Computed values

- Ge/Al0.625Ga0.375As on Ge(110): HSE06 + spin-orbit coupling (remark: this method failed a lab check: barrier for electrons) electron barrier from the first layer into the second 0.238 eV
- RhSn2 on GaN(0001): r2SCAN with HSE06 band edges (remark: this method failed its lab check) electron barrier 0.65 eV, hole barrier 2.51 eV
- BeP2 (11-1) (C2/c)/HfS2 (0001) (P-3m1) interface: r2SCAN+rVV10 with HSE06 band edges valence offset (film less substrate) 0.77 eV, conduction offset (film less substrate) 0.47 eV
- Ta2C (10-10) (P-3m1)/HoN (100) (Fm-3m) interface: r2SCAN+rVV10 with HSE06 band edges (remark: this method failed a lab check: a barrier's change between two metals on one substrate; 4f levels left out) electron barrier -0.26 eV, hole barrier 1.09 eV
- Pm-3m RuAl(110) on I4/mmm La2O2Te(103): r2SCAN+rVV10 (remark: this method failed a lab check: work of separation) work of separation 1.50 J/m²
- crystalline Ti3Re on amorphous Al2O3 with 7 O/nm² between them: r²SCAN (remark: a learned potential made the glass; this method failed its lab check) effective work function 3.548 eV
- Si (001) covered by Zr3Si2, with interfacial Sr: r2SCAN with HSE06 band edges (remark: this method failed its lab check) electron barrier 0.14 eV, hole barrier 0.98 eV
- ZrS2 on PtSeTe: r2SCAN+rVV10 (remark: unreliable, as it has next to no gap) binding energy 14.81 meV/Å², spacing 3.50 Å, interface dipole 0.347 eV